A complex of a Ga vacancy defect and Ti incorporated on the Ga sublattice (VGa–TiGa) in beta-Ga$_2$O$_3$ (charge +1, spin 1/2, on the Ga site with 4 O at a mean 1.84 Å and the Ga site with 4 O at a mean 1.84 Å, about C2 symmetry, nucleus: O with 2 Ga at 1.87 to 2.03 Å and 1 Ti at 2.05 Å, 3.15 Å from the atom with the most spin, mean of 2 alike) was studied in PBEsol on HSE06 geometries (remark: the ground state is unsure; may be spin-contaminated), where its isotropic ¹⁷O hyperfine coupling a equals 32.3 MHz, its axial ¹⁷O hyperfine coupling b (A∥ = a + 2b) equals 68.4 MHz, its quadrupole coupling eQVzz/h of ¹⁷O equals -4.36 MHz and its net spin on the atom (in its Voronoi cell) equals -0.437 electrons.